Simulation summary

crystal  symmetry  method  remark  E_form [eV atom⁻¹]
TaScN2  P63/mmc  DFT-r2SCAN  -  -1.9
NiMgO3  Pnma  DFT-r2SCAN  -  -1.7
Ra2Si  Fm-3m  DFT-PBEsol  -  -0.2
AlGa3S4F4  P3m1  PET-MAD-S 1.6+D3(BJ) (machine-learned potential)  -  -1.8
RuIr3S8  R-3  MACE-MPA-0 (machine-learned potential)  -  -0.4
IrZn8  I4/mmm  DFT-HSE06  doubtful: it includes the strain energy of another functional's geometry  -0.1
ZrAg2Sr2S5  C2/m  DFT-HSE06  -  -1.5
Al2Si2TeSe  P2/m  rev-vdW-DF2  -  -0.4